Simulation summary

- CaInSbSe (No. 160): SevenNet-l3i5 (machine-learned potential) ΔH_f -0.86 eV atom⁻¹
- Ti6C5Se (No. 12): mBEEF (remark: doubtful: it includes the strain energy of another functional's geometry) ΔH_f -0.84 eV atom⁻¹
- Ta2Nb2VC5 (No. 160): r2SCAN meta-GGA ΔH_f -0.67 eV atom⁻¹
- Ni3AuS (Pm-3m): DFT (PBEsol) ΔH_f -0.02 eV atom⁻¹